DFT results

crystal & system & functional & remark & log₁₀ k$_{eff}$ (effective rate per bond in s⁻¹, equilibrium with 1 bar gas, 25 °C) \\
\hline
amorphous Hf2Si2O5N2 & reaction Si-O + NH3 → Si-NH2 + H-O of one molecule with one Si-O bond, at one 1.65 Å bond picked as typical, with the attacked Si bonded to 2 O and 2 N, and the leaving O to 1 Si and 2 Hf at angles of 85° and 133° to the bond & transition-state theory on r2SCAN+rVV10 & not checked against measurements; a learned potential made the glass; other bonds change too; may be several orders of magnitude too high; the search is unsure in glasses with a metal; the highest of 2 saddles; includes a lasting rearrangement of the glass; a higher saddle may lie on the way; no tunnelling or back reaction & -46.4 \\